{"formula": "gas-phase dissociation MoCl3(NCMe)2 → MoCl2(NCMe)2 + Cl", "case": "NCMe: acetonitrile", "xc": "ωB97M-V//ωB97X-D3(BJ)", "remark": "not checked against measurements", "bond dissociation energy at 0 K [eV]": 3.41}
{"formula": "ordered Hf0.5Zr0.5O2", "sg": "Pc", "case": "H interstitial complexed with the H interstitial, polar orthorhombic phase, Hf and Zr in alternate (001) planes, charge -1, spin 1/2, about C1 symmetry, nucleus: Hf with 7 O at 2.06 to 2.24 Å, 6.36 Å from the atom with the most spin, mean of 2 alike", "xc": "HSE", "remark": "hardly checked against measurements for such a metal; this charge is never the stable one; the isotropic part lacks core polarization", "isotropic ¹⁷⁷Hf hyperfine coupling a [MHz]": 17.2, "axial ¹⁷⁷Hf hyperfine coupling b (A∥ = a + 2b) [MHz]": 0.49}
{"formula": "α-cristobalite SiO2(101) surface with 4.9 single silanol groups per nm²", "case": "C atom (in a molecule with no bond to the surface; bonded to 3 H and C; one of 4 alike) of intact adsorbed Si(OEt)4, adsorbed at an areal density of 0.61/nm²", "xc": "PBEsol ΔSCF on r2SCAN+rVV10 geometries", "remark": "not checked against measurements", "core-level C 1s binding-energy shift (relative to C bonded to 3 H and C in gaseous Si(OEt)4) [eV]": 0.17}
{"formula": "exchange reaction RhCl3(g) + BH3(g) → RhHCl2(g) + BH2Cl(g)", "xc": "ωB97M-V//ωB97X-D3(BJ)", "remark": "not checked against measurements; a ground state's spin is unsure; part of the path wasn't followed, so the barrier may be higher", "transition-state enthalpy at 298 K (relative to the separated reactants, singlet path, step 1 of 2) [kJ/mol]": -128.4}
{"formula": "F_O in low-density a-InGaZnO4 (5.53 g/cm³)", "case": "fluoride-type F with bonds of 2.07 Å to Zn and of 2.16 and 2.55 Å to In, defect in the +1 state", "xc": "r²SCAN", "remark": "a learned potential made the glass", "highest harmonic wavenumber of the defect's atoms, with the host held [cm-1]": 391, "Bader charge of that F [e]": -0.80}
{"formula": "Ti/C co-substituted wurtzite Al0.67Sc0.33N (4.17% of cation sites Ti, 4.17% of anion sites C)", "case": "fully relaxed, single Al30Sc16Ti2C2N46 SQS", "xc": "DFT-LDA", "remark": "the same calculation in r2SCAN+rVV10 missed its lab check", "electromechanical coupling kt² [%]": 28.9}
{"formula": "Ga2Y", "sg": "P6/mmm", "case": "r2SCAN-relaxed structure", "xc": "LAK", "remark": "the lattice has imaginary phonons at 295 K in one or more functionals", "ballistic conductance per area (across the (0001) plane) [×10¹⁵ S/m²]": 0.421, "ballistic conductance per area (across the (10-10) plane) [×10¹⁵ S/m²]": 0.505, "ballistic conductance per area (across the (11-20) plane) [×10¹⁵ S/m²]": 0.505, "ballistic conductance per area (across the (10-11) plane) [×10¹⁵ S/m²]": 0.492}
{"formula": "hydroxyl-terminated α-Al2O3(0001) at a bridging OH coverage of 15.3 nm⁻²", "case": "F atom (bonded to Zr) of intact adsorbed ZrF4, adsorbed at an areal density of 0.73/nm²", "xc": "r2SCAN on r2SCAN+rVV10 geometries", "Bader charge of F (ground state) [e]": -0.69, "Bader charge of F (with the core hole, counting its charge) [e]": 0.04, "adsorbate's gain of Bader electrons with the core hole (which overstates the charge transfer)": 0.18}
{"formula": "zincblende aluminum arsenide", "sg": "F-43m", "case": "Pd interstitial, atoms exchanged with reservoirs of the pure elements", "xc": "rev-vdW-DF2 with HSE06 band edges", "remark": "a lower state may be missing; not checked against measurements", "formation energy with Fermi level in mid gap [eV]": 0.88, "most stable charge with Fermi level in mid gap [e]": 0.00}
{"formula": "an isolated pair of neutral V and Te atoms", "case": "lowest electronic state found, relative to the separate atoms", "xc": "scalar-relativistic LDA", "remark": "not checked against measurements", "interaction energy (2.2 Å apart) [eV]": -4.194}
{"formula": "amorphous In-Ga-Zn oxide (In:Ga:Zn = 2:1:1)", "case": "O atom (bonded to 3 In and 1 Ga; 2.72 Å from the defect) at an O vacancy (charge +2; the missing O was bonded to 1 In and 2 Ga; nearest metals In at 2.1 Å, Ga at 2.6 Å, Ga at 2.7 Å, Zn at 3.2 Å and In at 3.3 Å)", "xc": "r²SCAN", "remark": "not checked against measurements; a learned potential made the glass; without the cell's charged background, about 0.2 eV higher per unit of positive charge; with the core hole its sign may differ", "initial-state O 1s binding-energy shift (relative to its element's mean in the defect-free film) [eV]": 0.59, "initial-state O 1s binding-energy shift (relative to the same atom without the defect) [eV]": 0.14}
{"formula": "Ta (tantalum)", "sg": "Im-3m", "case": "uniaxial tension along [100] superimposed on a constant hydrostatic tensile stress of 2 GPa, other stress components relaxed, stress and strain relative to the hydrostatic state", "xc": "r²SCAN", "shortest Ta-Ta distance (among the unstrained crystal's neighbours, at the highest stress) [Å]": 2.94, "longest Ta-Ta distance (among the unstrained crystal's neighbours, at the highest stress) [Å]": 3.86}